Computed values

When a neutral Ni vacancy in MgScNi4 in F-43m (24-atom cell, from the pure elements) is calculated with PBEsol, the defect formation enthalpy ΔHf is 2.0 eV.
We ran optB88-vdW on Sb_Te (site 1 of 4) in HfTiSe2Te2 in P3m1 (1 in 12) (remark: doubtful: it includes the strain energy of another functional's geometry) and found that its substitution energy E_sub is 1.2 eV.
When NiBi3 in Pnma is calculated with r2SCAN, the density of electronic states g(E) within roughly 0.4 eV on either side of the Fermi level is 0.464 states/eV per atom.
When AgCu2BiSe4 in Fmm2 is calculated with r2SCAN, the density of electronic states g(E) within roughly 0.4 eV on either side of the Fermi level is 0.575 states/eV per atom.
We ran PBEsol on BaCuTeO6 in P312 and found that its ΔEf is -1.4 eV atom⁻¹.
When a thin (110)-oriented layer of LaYInGa (about 8 Å thick, with Pb for the outermost In) is calculated with r2SCAN, the work function φ is 3.8 eV.
When Cr_Nb in Nb3Au in Pm-3n (1 in 24) is calculated with HSE06, the density of electronic states g(E) within roughly 0.4 eV on either side of the Fermi level is 0.761 states/eV per atom, the DOS spin polarization near EF is 16.29 %, the M_tot per cell is 10.32 Bohr magnetons and the maximum local spin moment is 3.619 Bohr magnetons.
When Zr2AuC in P63/mmc is calculated with optB88-vdW, the density of electronic states g(E) within roughly 0.4 eV on either side of the Fermi level is 0.718 states/eV per atom.
We ran PBEsol on the (010) surface of TaSi2C3 in Cmc21 (8.5 Å film) and found that its surface energy γ is 2.3 J/m2.
Measurements on undoped SrBi2O6 (PbSb2O6 type, P-31m) find a band gap of 1.93 eV. We ran evGW0@r²SCAN on Ru_Bi in SrBi2O6 in P-31m (25% Ru) and found that its computed largest eigenvalue gap in the neighborhood of the Fermi level is 1.581 eV and its computed HOMO-LUMO gap is 1.581 eV.
We ran r²SCAN+D3(BJ) on Bi_Ta (site 1 of 4) in Ta5Nb2MoC8 in C2/m (1 in 10) and found that its density of electronic states g(E) within roughly 0.4 eV on either side of the Fermi level is 0.333 states/eV per atom.
We ran HSE06 on neutral V_Zr in ZrNi4P2 in P42/mnm (28-atom cell) and found that its density of electronic states g(E) within roughly 0.4 eV on either side of the Fermi level is 0.471 states/eV per atom.
We ran r²SCAN+SOC on Cd_In in Y3Rh2AuIn3 in P-62m (11.1% Cd) and found that its density of electronic states g(E) within roughly 0.4 eV on either side of the Fermi level is 0.607 states/eV per atom.
We ran BEEF-vdW on the (100) surface of YZnSbO in P4/nmm (6.1 Å film) (remark: doubtful: it includes the strain energy of another functional's geometry) and found that its surface energy γ is 0.8 J/m2.
We ran HISS+SOC on Al_In in Na3Ca3InP4 in P63mc (1 in 4) and found that its computed largest eigenvalue gap in the neighborhood of the Fermi level is 1.956 eV and its computed HOMO-LUMO gap is 1.956 eV.
We ran HSE06+D3(BJ) on Pb_Hf (13-fold site) in Hf3Te2 in I4/mmm (1 in 15) and found that its density of electronic states g(E) within roughly 0.4 eV on either side of the Fermi level is 0.412 states/eV per atom.
When a Pt5NiGe3(010) slab in Amm2 (11.5 Å film) is calculated with r²SCAN+rVV10, the surface energy γ is 1.6 J/m2.
When ordered In0.5Al0.5Se in Pnma is calculated with r²SCAN+rVV10, the harmonic average of the effective mass of holes over crystal directions is 1.093 mₑ.
When a Sc2BiSbO8(010) slab in Cmmm (6.9 Å film) is calculated with PBEsol, the electron affinity (EA) is 6.4 eV.
When neutral Cu_i in In4Al4As3Sb5 in Cm (32-atom cell) is calculated with r²SCAN+SOC, the computed largest eigenvalue gap in the neighborhood of the Fermi level is 0.269 eV and the computed HOMO-LUMO gap is 0.000 eV.
We ran r2SCAN on vanadium at the W position (7-fold site) in MoW2O8 in Amm2 (1 in 6) and found that its density of electronic states g(E) within roughly 0.4 eV on either side of the Fermi level is 0.224 states/eV per atom.
When a thin (100)-oriented layer of SrCuZnGe2 (about 9 Å thick (on the ordered crystal's own axes), with In for the outermost Zn) is calculated with mBEEF, the work function φ is 3.9 eV.
When a thin (10-10)-oriented layer of Sc3RhNi2Sn3 (about 13 Å thick (on the ordered crystal's own axes), with Y for the outermost Sc) is calculated with HSE06, the work function φ is 3.3 eV.
We ran PBEsol on Sc6MnAs2 in P-62m and found that its bulk modulus B is 89 GPa.
We ran r2SCAN on Ca3AuIn3Ge2 in P31m and found that its unit-cell parameter a is 7.374 Å and its cell length c is 4.493 Å.
We ran r2SCAN on PdNi3 in C2/m and found that its isotropic Poisson ratio (VRH) is 0.304, its vL (polycrystal) is 5.573 km/s, its polycrystalline transverse sound velocity is 2.959 km/s and its ΘD (elastic) is 431.6 K.
We ran OFR2 on S_O (4-fold site) in lead(IV) oxide (PbO2) in Pnma (6.25% S) (remark: doubtful: the average over energy may be far from the value at the Fermi level itself, and can even change the other way) and found that its density of electronic states g(E) within roughly 0.4 eV on either side of the Fermi level is 0.302 states/eV per atom.
When a neutral Se-on-Pt antisite (site 1 of 4) in TiPt4S3Se7 in P3m1 (45-atom cell) is calculated with HSE06+D3(BJ) (remark: doubtful: the average over energy may be far from the value at the Fermi level itself, and can even change the other way), the density of electronic states g(E) within roughly 0.4 eV on either side of the Fermi level is 0.112 states/eV per atom.
When Nb12CuPb3 in Fm-3 is calculated with HSE06, the computed band gap Eg is 0.0 eV.
When a VWMo2Si8(010) slab in Cmm2 (3.9 Å film) is calculated with r²SCAN+rVV10+SOC, the density of electronic states g(E) within roughly 0.2 eV on either side of the Fermi level is 1.049 states/eV per atom.
When Ta2Nb5 in I4/mmm is calculated with PBEsol, the lowest q = 0 optical phonon frequency ν_opt (minus sign if imaginary) is 33.51 cm^-1.
We ran r²SCAN+SOC on Hf4Rh3Zn in I4/mmm and found that its density of electronic states g(E) within roughly 0.4 eV on either side of the Fermi level is 0.619 states/eV per atom.